Simulation summary

Crystal & Space group & System & Method & Result \\
\hline
intermetallic Pt2Ni2Ga3Al3 & Pm & - & PBE & lowest zone-center optical phonon frequency (negative if imaginary) 72.49 cm-1 \\
IrSn2 & Fm-3m & - & PBEsol & lowest zone-center optical phonon frequency (negative if imaginary) 145.9 cm-1 \\
Y2O3 (yttrium sesquioxide) & P-3m1 & at the lattice parameters of La2O3 & PBEsol & lowest zone-center optical phonon frequency (negative if imaginary) -71.52 cm-1 \\
ThAu2Al2 & P4/nmm & +0.75% biaxial strain in the (110) plane & PBEsol & lowest zone-center optical phonon frequency (negative if imaginary) 52.98 cm-1 \\
B3 zinc monoxide & - & uniaxially strained by +1.6% along [111] & PET-MAD-S 1.6+D3(BJ) (machine-learned potential) & lowest zone-center optical phonon frequency (negative if imaginary) 391.2 cm-1 \\
wurtzite magnesium telluride & - & uniaxially strained by +2.4% along [0001] & PBE & lowest zone-center optical phonon frequency (negative if imaginary) 40.38 cm-1; orientationally averaged electronic relative permittivity ε_r,∞ 5.547; long-wavelength refractive index n_∞ averaged over polarisation directions 2.355; Δn (n_e − n_o) 0.030 \\
TaP (tantalum monophosphide) & I4_1md & - & PBEsol & lowest zone-center optical phonon frequency (negative if imaginary) 144.4 cm-1 \\
indium aluminum phosphide (InAlP2) & P-4m2 & uniaxially strained by +1% along [110] & PET-OMAD-S+D3(BJ) (machine-learned potential) & lowest zone-center optical phonon frequency (negative if imaginary) 84.52 cm-1 \\
mercury zinc selenide (Hg2ZnSe3) & C2 & - & PET-OMat-S (machine-learned potential) & lowest zone-center optical phonon frequency (negative if imaginary) 29.00 cm-1 \\
B4P2AsSb & Pmm2 & - & MACE-MPA-0 (machine-learned potential) & lowest zone-center optical phonon frequency (negative if imaginary) 106.4 cm-1 \\
intermetallic Ni2IrCuAl2 & P-4m2 & - & MACE-MPA-0 (machine-learned potential) & lowest zone-center optical phonon frequency (negative if imaginary) -52.34 cm-1 \\
Pt2Mo-type VNi2 & Immm & +2% uniaxial strain along [100], other dimensions held & PET-OMAD-S (machine-learned potential) & lowest zone-center optical phonon frequency (negative if imaginary) 179.3 cm-1 \\
Al3NP2 & P3m1 & -1.5% biaxial strain parallel to (0001) & SevenNet-l3i5+D3(BJ) (machine-learned potential) & lowest zone-center optical phonon frequency (negative if imaginary) 70.06 cm-1 \\
wurtzite indium monophosphide & - & - & PET-OMat-S (machine-learned potential) & lowest zone-center optical phonon frequency (negative if imaginary) 52.97 cm-1 \\
cobalt ruthenium silicide (Co2RuSi) & Fm-3m & - & PBE & lowest zone-center optical phonon frequency (negative if imaginary) 182.2 cm-1 \\
CuAu-type BiNa & - & at a pressure of 1 GPa & revPBE & lowest zone-center optical phonon frequency (negative if imaginary) 102.0 cm-1 \\
YSc3In2N6 & Cm & - & MACE-MPA-0 (machine-learned potential) & lowest zone-center optical phonon frequency (negative if imaginary) 100.0 cm-1 \\
MgBaRb2P2O8 & P-3m1 & - & SevenNet-0+D3(BJ) (machine-learned potential) & lowest zone-center optical phonon frequency (negative if imaginary) 17.99 cm-1 \\
zinc-blende cadmium(II) telluride & F-43m & sheared by +3% between the [110] and [001] axes & LDA & lowest zone-center optical phonon frequency (negative if imaginary) 150.4 cm-1 \\
silver copper antimonide (AgCu2Sb) & F-43m & - & PET-MAD-S 1.6 (machine-learned potential) & lowest zone-center optical phonon frequency (negative if imaginary) 44.45 cm-1 \\
VGaCGe & P3m1 & - & MACE-MPA-0 (machine-learned potential) & lowest zone-center optical phonon frequency (negative if imaginary) 34.98 cm-1 \\
gallium aluminum nitride (Ga3AlN4) & P-43m & - & PBEsol & lowest zone-center optical phonon frequency (negative if imaginary) 189.1 cm-1; orientationally averaged electronic relative permittivity ε_r,∞ 5.526; long-wavelength refractive index n_∞ averaged over polarisation directions 2.351; Δn (n_e − n_o) 0.000 \\
α-gallium sesquioxide & R-3c & - & GFN1-xTB (tight binding) & lowest zone-center optical phonon frequency (negative if imaginary) 77.76 cm-1 \\
bismuth aluminum oxide (BiAlO3) & P6_3/mmc & at the lattice parameters of InAlO3 & PET-OMat-S (machine-learned potential) & lowest zone-center optical phonon frequency (negative if imaginary) 63.81 cm-1 \\